Calculated properties

* clean (100)-oriented TiN surface, surface Ti atom (bonded to 5 N, and to Cl of the adsorbate; 0.1 Å below the adsorbate-free surface's top heavy atom; one of 2 alike) beside intact adsorbed SiH2Cl2, surface concentration Γ = 0.86 nm⁻²: RPBE ΔSCF on r2SCAN+rVV10 geometries (remark: its lab check passed, but had no case like this; at best metastable, as a reacted form is lower) binding energy offset of the titanium 2p3/2 photoemission peak from the substrate's own peak -0.02 eV